| Compound | Symmetry | System | Method | Result |
|---|---|---|---|---|
| rhombohedral ZnRh₄Zr₂Sc | R3̄m | lithium-for-zinc substitution, 1 in every 4 substituted | r2SCAN+rVV10+SOC | DOS within ~0.4 eV of EF 0.506 states/eV per atom |
| orthorhombic Mo₃TaSe₈ | Pmm2 | chlorine-for-selenium substitution (site 3 of 4), 1 in every 16 substituted | rVV10 | DOS within ~0.4 eV of EF 0.439 states/eV per atom |
| tetragonal Al₄IrCaSi₂ | P4/mmm | lead-for-silicon substitution, 1 in every 8 substituted | DFT (LDA) | DOS within ~0.4 eV of EF 0.228 states/eV per atom |
| hexagonal SnHf₃N₂ | P6₃/mmc | neutral nitrogen vacancy, supercell size: 36 atoms | hybrid DFT (HSE06) | DOS within ~0.4 eV of EF 0.251 states/eV per atom |
| MoSi2-type AlCr₂ | - | hafnium-for-chromium substitution, 1 in every 18 substituted | DFT (r2SCAN) | DOS within ~0.4 eV of EF 0.722 states/eV per atom |
| trigonal Ga₂In₆N₅As₃ | P3m1 | - | BEEF-vdW | DOS within ~0.4 eV of EF 0.112 states/eV per atom |
| tetragonal YMg₂ | I4₁/amd | tantalum-for-yttrium substitution, 1 in every 8 substituted | r2SCAN+SOC | DOS within ~0.4 eV of EF 0.847 states/eV per atom |
| WC-type MoN | P-6m2 | Sc substituting for Mo, 25% Sc | DFT-PBEsol | DOS within ~0.4 eV of EF 0.284 states/eV per atom |
| monoclinic ordered SnS₁.₂₅Se₀.₂₅Te₀.₅ | Pm | arsenic-for-sulfur substitution (site 5 of 5), 1 in every 10 substituted | HSEsol | DOS within ~0.4 eV of EF 0.153 states/eV per atom |
| hexagonal Hf₅Si₃ | P6₃/mcm | zirconium-for-hafnium substitution (15-fold site), doped with 10% zirconium | DFT (r2SCAN) | DOS within ~0.4 eV of EF 0.448 states/eV per atom |
| cubic Laves phase Co₂Ti | - | magnesium-for-titanium substitution, 1 in every 8 substituted | DFT-PBEsol | DOS within ~0.4 eV of EF 1.375 states/eV per atom |
| TaGe2 | P3212 | - | HSE03 | DOS within ~0.4 eV of EF 0.280 states/eV per atom |
| hexagonal La₁₀Ge₃As₃ | P6̄2m | silicon-for-germanium substitution, 1 in every 6 substituted | DFT-PBEsol | DOS within ~0.4 eV of EF 1.026 states/eV per atom |
| monoclinic ordered Zr₀.₅Ti₀.₅Se₂ | P2/m | chlorine-for-selenium substitution (next to 1 Ti and 2 Zr), 1 in every 16 substituted | DFT (LDA) | DOS within ~0.4 eV of EF 0.386 states/eV per atom |
| rhombohedral GaAgAu₂Sc₄ | R3̄m | neutral gallium-on-silver antisite, supercell size: 32 atoms | hybrid DFT (HSE06) | DOS within ~0.4 eV of EF 0.484 states/eV per atom |
| LaRh6Se8 | R-3 | N substituting for Se (3-fold site), 1 in 16 | DFT-PBEsol | DOS within ~0.4 eV of EF 0.479 states/eV per atom |
| YZr3C2S2 | P3m1 | - | DFT (r2SCAN) | DOS within ~0.4 eV of EF 0.293 states/eV per atom |
| WTiMo2S8 | Pmm2 | Sc substituting for Mo (site 2 of 2), 1 in 4 | r2SCAN+D3(BJ) | DOS within ~0.4 eV of EF 0.250 states/eV per atom |
| orthorhombic WNbTa₂Se₈ | Pmm2 | bismuth-for-selenium substitution (next to 1 Ta and 2 W), 1 in every 16 substituted | r2SCAN+rVV10 | DOS within ~0.4 eV of EF 0.541 states/eV per atom |
| orthorhombic FeNbP | Pnma | - | DFT (LDA) | DOS within ~0.4 eV of EF 0.504 states/eV per atom |
| FeN2 | Pnnm | O substituting for N, 1 in 16 | hybrid DFT (HSE06) | DOS within ~0.4 eV of EF 0.148 states/eV per atom |
| rhombohedral Pt₂S₃ | R3̄m | - | rev-vdW-DF2 | DOS within ~0.4 eV of EF 0.245 states/eV per atom |
| 1T-TiS₂ | - | lanthanum-for-titanium substitution, 1 in every 9 substituted | rVV10 | DOS within ~0.4 eV of EF 0.270 states/eV per atom |
| tetragonal Ru₂PuSi₂ | I4/mmm | - | OFR2 | DOS within ~0.4 eV of EF 1.417 states/eV per atom; spin polarization near the Fermi level 61.19 %; largest single-site spin moment (m_max) 4.950 μB |